With DFT (r2SCAN), we obtain for double perovskite NaBa2OsO6 a formation enthalpy of -2.21 eV/atom.